Computed values

Q: What does r2SCAN give for CuSmSb₂ in P4/nmm, no. 129?
A: The atomic volume is 23.5 Å3/atom.

Task: estimate the r2SCAN result for Ag₃K₄CsF₁₂ in Im3̄, no. 204.
Answer: atomic volume 19.0 Å3/atom

Task: estimate the r2SCAN result for AlFe₂Hf₂ in Immm, no. 71.
Answer: atomic volume 16.2 Å3/atom

Q: What does r2SCAN give for Pt₂Hf in Cmcm, no. 63?
A: The atomic volume is 17.1 Å3/atom.

Q: What does r2SCAN give for MgPt12In3 in P4/mmm?
A: The atomic volume is 15.9 Å3/atom.

Q: What does r2SCAN give for Co₆MgAsP₃ in P6̄m2, no. 187?
A: The atomic volume is 11.6 Å3/atom.

Q: What does r2SCAN+rVV10 give for TlAgSr2Br6 in R3?
A: The atomic volume is 34.9 Å3/atom.

Task: estimate the r2SCAN result for Ti4W2In3C3 in C2/c.
Answer: atomic volume 14.7 Å3/atom